formula & case & theory & mean Fe charge state from Bader partitioning, positive for electron loss [e] & mean Hf charge state from Bader partitioning, positive for electron loss [e] & mean Zr charge state from Bader partitioning, positive for electron loss [e] & mean O charge state from Bader partitioning, positive for electron loss [e] \\
\hline
antipolar orthorhombic (Pbca) Hf0.5Zr0.5O2 with Fe on 12.5% of the cation sites and compensating vacancies on 3.12% of the O sites & stress-free, one quasi-random Hf14Zr14Fe4O62 cell & r²SCAN+rVV10 & 1.86 & 2.72 & 2.69 & -1.34 \\